First-principles data

With HSE06 on r2SCAN geometries, we obtain for cleavage on the (001) plane of ZrO2 (P42/nmc) (tetragonal structure, cut between atomic planes 0.56 Å apart, with O outermost on both sides) (remark: not checked against measurements) a relaxed cleavage energy (sum over both faces, 1×1 cell) of 2.55 J/m2.
With r2SCAN+rVV10 on r2SCAN geometries, we obtain for brittle cleavage parallel to the (11-20) crystallographic plane of Ti (titanium) (P6₃/mmc) (bulk interplanar distance at the cut d = 1.47 Å) (remark: not checked against measurements; a lower magnetic state may have been missed; in r2SCAN the structure is unstable, or nearly so, even before it's strained; r2SCAN probably overstates the clean faces' magnetism) a relaxed cleavage energy (sum over both faces, 1×1 cell) of 4.44 J/m2 and an unrelaxed work of separation (both surfaces combined) of 4.60 J/m2.